orthorhombic NbO5Ta in Pmmm | DFT-HSE06 (remark: doubtful: it includes the strain energy of another functional's geometry) | energy relative to the P2/m order: 0.531 meV/atom
Sn2S3Se in Cm, P3m1 order | DFT (LDA) (remark: doubtful: it includes the strain energy of another functional's geometry) | energy relative to the P2/m order: 3.337 meV/atom
trigonal MgO3Zn2 in P-3m1 | DFT-PBE | energy relative to the P2/m order: 1.739 meV/atom
orthorhombic AlGaN4Y2 in Cmmm | DFT (LDA) | energy relative to the P2/m order: 121.6 meV/atom
ZrPtS4 in P2/c | PET-OMAD-S+D3(BJ) (machine-learned potential) | energy relative to the P2/m order: -2.599 meV/atom
monoclinic InN2Sc in Pm | DFT (LDA) (remark: doubtful: it includes the strain energy of another functional's geometry) | energy relative to the P2/m order: -12.39 meV/atom
SnSi3O8 in C2/m, Cm order | SevenNet-0+D3(BJ) (machine-learned potential) | energy relative to the P2/m order: 1.133 meV/atom